{"formula": "third transition state in the aqueous cleavage of the Si-O bond of Si(OH)F2-OH by HF with H3O⁺", "case": "3 further explicit waters, etchant at 1 mol/L, its parts already together, associative path; at this point: Si-O breaks", "xc": "B3LYP-D4/C-PCM", "r(Si–O_leaving) [Å]": 2.416, "modulus of the imaginary frequency ω_i [cm-1]": 96}
{"formula": "dissociative electron attachment to gas-phase MgH(NH2) yielding Mg(NH2)⁻ + H", "xc": "B2GP-PLYP-D3(BJ)//ωB97X-D3(BJ)", "remark": "not checked against measurements", "thermochemical reaction threshold ΔE(0 K) [eV]": 1.92}